r2SCAN+rVV10//rev-vdW-DF2 gives the loss of one H atom from adsorbed HCHO to the Mo(110) surface, leaving HCO* and H*, at a N(CH3)2 precoverage of 4.5 per nm² (A = 1.12 nm²) (remark: not checked against measurements; the layer rearranges into a higher form than its reference, and a lower one may exist) a surface reaction energy ΔE, each adsorbate in its own cell of -0.68 eV.

r2SCAN with a full core hole predicts that an O atom (of a hydroxyl; neighbours Ga at 1.86 Å (which has 5 O), In at 2.11 Å (6 O); H at 1.015 Å; 1.01 Å from the defect) at interstitial H (charge +1; as a hydroxyl; nearest metals Ga at 2.3 Å, In at 2.7 Å, In at 2.7 Å, In at 2.9 Å and In at 2.9 Å) in amorphous 3:1:2 indium-gallium-zinc oxide (smeared by 1 eV, energy axis anchored to the peak position measured for ZnO) (remark: not checked against measurements; a learned potential made the glass; includes a lasting rearrangement of the glass) has a X-ray absorption cross-section σ at O K-edge peak 1 of 2 of 1.21 Mb and an O K-edge absorption cross section at the 2nd of 2 peaks of 0.52 Mb.

rev-vdW-DF2 gives the band of the Si-O stretch of OH bonded to Si (mixed with the bend of OH bonded to Si; motion of the slab's own bonds; the lower in wavenumber of 2 such; one mode per cell) at the reacting site after the step O-SiMe3* + AlMe3 → O-AlMe2* + SiMe4 (earlier: SiMe3(NMe2) binds at O-H and loses NMe2 as HNMe2) on α-cristobalite SiO2(101) surface with 4.9 single silanol groups per nm² (simulation cell of 1.6 nm²) (remark: the product may have lower forms) a mean length of the bonds involved in the stretch of 1.653 Å.

r2SCAN+rVV10 gives the reaction Hf-O + HBr → Hf-Br + H-O of one molecule with one Hf-O bond in amorphous phase of HfSiO4 (at one 2.11 Å bond picked as typical, with the attacked Hf bonded to 6 O, and the leaving O to 1 Si and 2 Hf at angles of 92° and 135° to the bond, before the molecule comes) (remark: a learned potential made the glass) a net atomic charge on the attacked Hf (Bader) of 2.69 e and a Bader effective charge of the departing O atom of -1.49 e.

r2SCAN predicts that a Ga atom (with a share of the trapped electrons; neighbours O at 1.83, 1.89 and 1.91 Å; nearest metal Ga at 2.44 Å; 1.66 Å from the defect) at an O vacancy (charge 0; the missing O was bonded to 2 In and 2 Ga; nearest metals Ga at 1.7 Å, Ga at 1.8 Å, In at 2.0 Å, In at 2.4 Å and In at 3.5 Å) in amorphous 3:2:1 indium-gallium-zinc oxide (remark: such values missed their lab check; a learned potential made the glass; includes a lasting rearrangement of the glass) has a C_Q (e²qQ/h) of ⁷¹Ga of 20.5 MHz and an asymmetry ηQ of the quadrupole coupling tensor of 0.20.

r2SCAN ΔSCF on r2SCAN+rVV10 geometries gives an N atom (in a molecule with no bond to the surface; bonded to 2 H and C; accepting an H bond from O, donating an H bond to O) of intact adsorbed BuNH2 on α-Al2O3 (0001) (hydroxylated, bridging OH: 15.3 nm⁻²) (coverage 0.73 × 10¹⁴ cm⁻²) (remark: not checked against measurements) a core-level N 1s binding-energy shift (relative to N bonded to 2 H and C in gaseous BuNH2) of -0.89 eV, an initial-state part of the N 1s shift (relative to N bonded to 2 H and C in gaseous BuNH2) of 0.23 eV and a final-state (screening) part of the N 1s shift (relative to N bonded to 2 H and C in gaseous BuNH2) of -1.12 eV.

PBEsol ΔSCF on r2SCAN+rVV10 geometries gives a Xe atom (no bond to the surface) of reacted XeF2 (split into Xe (with no bond to the surface) and 2 × F (on Si)) on Si(111), with one Cl on each top Si atom (coverage 0.87 per nm²) (remark: its lab check passed, but had no case like this; other products may be lower) an EB(Xe 3d5/2) (adsorbate-free surface E_vac = 0, calibrated to one experimental line) of 675.10 eV.

r2SCAN gives Al diffusion along the symmetric tilt grain boundary of hcp Ru with boundary plane (20-21) and tilt axis [1-210] (remark: this method missed its lab check) an Al_Ru–V_Ru pair migration barrier along [1-210] of 1.17 eV and an Al_Ru–V_Ru pair migration barrier along [10-1-4] of 2.60 eV.

PBEsol predicts that a 5-atom iron cluster supported on β-Si3N4(10-10) bearing 4.5 NH2 and 4.5 NH per square nanometre (most stable cluster geometry obtained, surface reaction not included) (remark: the same calculation in r2SCAN+rVV10 missed its lab check) has a formation energy per atom relative to the bulk metal of 2.16 eV and a binding energy per atom relative to free atoms (positive = bound) of 3.50 eV.

HSE06 on r2SCAN geometries gives one additional Ir atom in a densified amorphous SiO2 network (charge +2, Fermi level at the gap centre, ⟨lowest-energy site⟩ averaged over the simulation cells) (remark: not checked against measurements; the glass is a bond-switching model) a solution energy relative to a free Ir atom of -0.03 eV.

r2SCAN+rVV10//rev-vdW-DF2 gives SiHI* → SiH* + I* on Si/Ti-terminated Ti5Si3(0001) (remark: not checked against measurements; run without spin, with rev-vdW-DF2's change with spin added; the program warned about an electronic state) a surface reaction energy ΔE, each adsorbate in its own cell of -1.12 eV.

ωB97X-D3(BJ) predicts that the gas-phase ligand exchange IrCp(CO)2 + AlCl3 → IrCl(CO)2 + AlCpCl2 has an entropy of reaction at 298 K and 1 bar of 29.7 J/(mol K).

r2SCAN gives O-deficient orthorhombic Pca2_1 Hf0.25Zr0.75O2 with uncompensated vacancies on 3.12% of the O sites (cell relaxed to zero stress, single Zr24Hf8O62 SQS, all units switched together through Pbcm, oxygen penetrating the cation planes) (remark: not checked against measurements; a harder search found a lower structure) a polarization switching barrier of 136.9 meV per formula unit and a relative energy of the reversed state (initial state = 0, dopants not redistributed) of 3.7 meV per formula unit.

DD-PBE0 predicts that interstitial H in non-crystalline In-Sn oxide of metal ratio In:Sn = 1:1 (mean across sites) (remark: a learned potential made the glass; not checked against measurements) has a +1/-1 charge-state transition level measured downward from the CBM (non-hydride configurations excluded at -1) of -1.20 eV.

HSE06 predicts that Y(Al)–Zn(Al) in AlN (aluminum nitride) (charge 0, spin 1/2, about Cs symmetry, nucleus: N with 2 Al at 1.86 to 1.87 Å, 1 Zn at 2.07 Å and 1 Y at 2.17 Å, with the most spin) has a net p-electron spin within the atom's projector augmented-wave sphere of 0.417 electrons.

r2SCAN+rVV10 gives monoclinic HfO2, space group P21/c, doped with yttrium (6.25% of cation sites) and containing 1.56% compensating oxygen vacancies (epitaxially strained to the (001) plane of the polar phase at -2% biaxial strain, in its own lowest-energy orientation, single Hf30Y2O63 SQS) (remark: not checked against measurements) a total energy difference with respect to the Pca2_1 ferroelectric film of -22.3 meV per formula unit.